Relaxed structures from a DFT study of Sc(acac)3 adsorbed on Al/Sc-terminated Al3Sc(111) precovered with 6.9 H per nm²

They can include metastable forms and reference structures, such as a clean host or a free molecule. Learned potentials proposed many of the starting structures, and made any amorphous part.

A slab (Al84C15H35O6Sc29), relaxed in rev-vdW-DF2 with the first 56 atoms held:
169
Lattice="15.3199 0 0 -7.66 13.2674 0 0 0 30" pbc="T T F"
Sc 0 0 6
Al 7.66 0 6
Al 2.736 0.948 6
Al 10.396 0.948 6
Sc 5.471 1.895 6
Al 13.131 1.895 6
Al 0.547 2.843 6
Al 8.207 2.843 6
Al 3.283 3.791 6
Sc 10.943 3.791 6
Al -1.641 4.738 6
Al 6.018 4.738 6
Sc 1.094 5.686 6
Al 8.754 5.686 6
Al -3.83 6.634 6
Al 3.83 6.634 6
Al -1.094 7.581 6
Sc 6.566 7.581 6
Al 1.641 8.529 6
Al 9.301 8.529 6
Sc -3.283 9.477 6
Al 4.377 9.477 6
Al -0.547 10.424 6
Al 7.113 10.424 6
Al -5.471 11.372 6
Sc 2.189 11.372 6
Al -2.736 12.32 6
Al 4.924 12.32 6
Al 6.018 0.316 8.364
Al 13.678 0.316 8.364
Al 1.094 1.264 8.364
Sc 8.754 1.264 8.364
Al 3.83 2.211 8.364
Al 11.49 2.211 8.364
Sc -1.094 3.159 8.364
Al 6.566 3.159 8.364
Al 1.641 4.107 8.364
Al 9.301 4.107 8.364
Sc 4.377 5.054 8.364
Al 12.037 5.054 8.364
Al -0.547 6.002 8.364
Al 7.113 6.002 8.364
Al 2.189 6.95 8.364
Sc 9.848 6.95 8.364
Al -2.736 7.897 8.364
Al 4.924 7.897 8.364
Sc 0 8.845 8.364
Al 7.66 8.845 8.364
Al -4.924 9.793 8.364
Al 2.736 9.793 8.364
Al -2.189 10.74 8.364
Sc 5.471 10.74 8.364
Al 0.547 11.688 8.364
Al 8.207 11.688 8.364
Sc -4.377 12.636 8.364
Al 3.283 12.636 8.364
Al 4.386 0.636 10.737
Sc 12.029 0.637 10.728
Al 7.079 1.582 10.728
Sc 2.186 2.514 10.717
Al 9.843 2.531 10.735
Sc 7.66 4.422 10.725
Al 2.714 5.368 10.734
Sc -2.183 6.314 10.725
Al 5.488 6.334 10.741
Sc 3.293 8.206 10.725
Al -1.633 9.154 10.736
Al 1.119 10.123 10.729
Sc 8.749 10.102 10.717
Sc -1.094 11.993 10.719
Al 6.576 12.023 10.742
Al -0.537 1.588 10.777
Al 4.906 3.514 10.806
Al 12.585 3.463 10.777
Al -0.014 4.423 10.775
Al 10.383 5.372 10.779
Al 0.566 7.279 10.767
Al 8.219 7.277 10.779
Al -4.366 8.196 10.771
Al 6 9.184 10.773
Al -3.812 11.046 10.765
Al 3.832 11.075 10.766
Al -5.994 12.927 10.774
Al 1.616 12.967 10.761
Al 10.32 0.951 13.122
Sc 5.45 1.909 13.123
Al 8.189 2.769 13.134
Sc 10.896 3.746 13.136
Sc 1.102 5.71 13.147
Al -1.032 7.6 13.114
Sc 6.545 7.631 13.135
Sc -3.216 9.446 13.139
Al -0.478 10.357 13.122
Sc 2.167 11.417 13.118
Sc -7.616 13.251 13.135
Al 7.602 0.023 13.163
Al 2.784 0.855 13.152
Al 13.171 1.885 13.199
Al 0.519 2.872 13.191
Al 3.251 3.795 13.158
Al -1.674 4.694 13.198
Al 6.034 4.78 13.178
Al 8.733 5.727 13.211
Al 3.875 6.534 13.167
Al 11.467 6.586 13.21
Al 9.354 8.506 13.191
Al 1.671 8.578 13.172
Al 4.327 9.535 13.184
Al 7.031 10.463 13.154
Al -5.413 11.316 13.163
Al -2.743 12.333 13.193
Al 4.946 12.327 13.196
H 1.29 1.268 14.136
H 3.692 2.222 14.116
H 6.635 3.254 14.143
H -0.654 6.104 14.143
H 2.32 7.044 14.136
H 4.766 7.914 14.139
H 7.669 9.033 14.14
H -1.972 10.746 14.118
H 8.261 11.539 14.127
H 0.409 11.708 14.147
H 11.429 2.043 14.157
H 9.126 4.002 14.163
H -2.563 7.787 14.153
H 3.272 12.807 14.156
H -4.306 9.938 15.711
H 2.112 5.098 15.779
H 0.405 5.36 16.334
H 13.519 0.082 16.4
H 7.154 1.692 16.388
C 1.357 4.856 16.548
H -2.698 9.668 16.504
O 2.301 2.685 16.629
C -3.661 10.19 16.575
O -4.595 12.368 16.593
C 1.217 3.362 16.671
C -3.516 11.683 16.683
C -0.061 2.797 16.843
H -0.928 3.453 16.765
H -1.375 11.586 16.828
H 7.803 0.117 16.944
H 12.874 1.66 16.948
C -2.241 12.246 16.878
C 5.643 0.352 17.082
C 7.047 0.889 17.135
C 13.632 0.89 17.14
C -0.285 1.428 17.073
O 0.656 0.572 17.238
O 4.703 1.21 17.235
H 1.756 5.243 17.501
H -4.202 9.83 17.466
Sc 2.679 0.882 17.656
H 13.462 0.443 18.132
H 7.226 1.346 18.121
O 2.305 2.16 19.304
O -4.592 12.843 19.277
C 2.358 2.042 20.575
C -4.595 12.949 20.55
H -3.21 11.383 20.989
H 0.97 3.58 21.094
H 2.661 4.094 21.083
H -4.909 10.899 21.061
C 2.728 0.86 21.236
C -4.209 11.71 21.315
C 1.99 3.27 21.366
H 2.75 0.855 22.325
H 2.046 3.109 22.449
H -4.209 11.864 22.4

A slab (Al84H14Sc28), relaxed in rev-vdW-DF2 with the first 56 atoms held:
126
Lattice="15.3199 0 0 -7.66 13.2674 0 0 0 30" pbc="T T F"
Sc 0 0 6
Al 7.66 0 6
Al 2.736 0.948 6
Al 10.396 0.948 6
Sc 5.471 1.895 6
Al 13.131 1.895 6
Al 0.547 2.843 6
Al 8.207 2.843 6
Al 3.283 3.791 6
Sc 10.943 3.791 6
Al -1.641 4.738 6
Al 6.019 4.738 6
Sc 1.094 5.686 6
Al 8.754 5.686 6
Al -3.83 6.634 6
Al 3.83 6.634 6
Al -1.094 7.581 6
Sc 6.566 7.581 6
Al 1.641 8.529 6
Al 9.301 8.529 6
Sc -3.283 9.477 6
Al 4.377 9.477 6
Al -0.547 10.424 6
Al 7.113 10.424 6
Al -5.471 11.372 6
Sc 2.189 11.372 6
Al -2.736 12.32 6
Al 4.924 12.32 6
Al 6.019 0.316 8.364
Al 13.678 0.316 8.364
Al 1.094 1.264 8.364
Sc 8.754 1.264 8.364
Al 3.83 2.211 8.364
Al 11.49 2.211 8.364
Sc -1.094 3.159 8.364
Al 6.566 3.159 8.364
Al 1.641 4.107 8.364
Al 9.301 4.107 8.364
Sc 4.377 5.054 8.364
Al 12.037 5.054 8.364
Al -0.547 6.002 8.364
Al 7.113 6.002 8.364
Al 2.189 6.95 8.364
Sc 9.848 6.95 8.364
Al -2.736 7.897 8.364
Al 4.924 7.897 8.364
Sc 0 8.845 8.364
Al 7.66 8.845 8.364
Al -4.924 9.793 8.364
Al 2.736 9.793 8.364
Al -2.189 10.74 8.364
Sc 5.471 10.74 8.364
Al 0.547 11.688 8.364
Al 8.207 11.688 8.364
Sc -4.377 12.636 8.364
Al 3.283 12.636 8.364
Sc 12.023 0.633 10.715
Al -0.541 1.566 10.73
Sc 2.186 2.537 10.735
Al 9.857 2.538 10.74
Al 4.924 3.472 10.736
Al -0.002 4.427 10.739
Sc 7.65 4.425 10.725
Al 10.402 5.346 10.734
Sc -2.188 6.319 10.726
Al 0.551 7.26 10.732
Al 8.199 7.27 10.735
Al -4.367 8.222 10.741
Sc 3.276 8.226 10.72
Al 6.026 9.153 10.731
Sc 8.759 10.119 10.728
Sc -1.094 12.002 10.708
Al 6.579 12.024 10.734
Al -6.012 12.96 10.735
Al 4.386 0.627 10.767
Al 7.109 1.566 10.769
Al 12.606 3.466 10.813
Al 2.754 5.391 10.764
Al 5.456 6.335 10.764
Al -1.613 9.158 10.809
Al 1.08 10.093 10.809
Al -3.809 11.062 10.764
Al 3.864 11.054 10.817
Al 1.624 12.942 10.77
Sc 0.059 0.004 13.122
Al 2.79 0.907 13.137
Al 10.305 0.944 13.146
Sc 5.449 1.954 13.129
Al 8.187 2.795 13.129
Sc 10.909 3.784 13.139
Al 3.313 3.882 13.134
Al 5.949 4.799 13.127
Sc 1.094 5.658 13.103
Al 8.768 5.708 13.102
Al 11.425 6.633 13.12
Sc 6.604 7.602 13.121
Al 9.311 8.499 13.101
Sc -3.314 9.448 13.135
Al -5.396 11.414 13.134
Sc 2.21 11.379 13.144
Al 13.15 1.869 13.177
Al 0.444 2.863 13.163
Al -1.622 4.749 13.189
Al -1.065 7.574 13.218
Al 1.588 8.514 13.233
Al 4.419 9.474 13.195
Al 7.035 10.462 13.156
Al 4.97 12.362 13.159
Al 3.819 6.685 13.264
Al -0.558 10.43 13.271
Al -2.721 12.324 13.288
Al -0.031 13.254 13.287
H 1.23 1.387 14.126
H 11.485 2.067 14.142
H 3.673 2.301 14.13
H 6.635 3.325 14.132
H 1.691 3.958 14.114
H 9.133 4.14 14.148
H 12.074 5.167 14.144
H 7.181 5.886 14.128
H -2.773 7.734 14.146
H 7.79 8.964 14.128
H 2.818 9.707 14.15
H -5.088 9.788 14.136
H 8.302 11.547 14.123
H 3.375 12.749 14.141
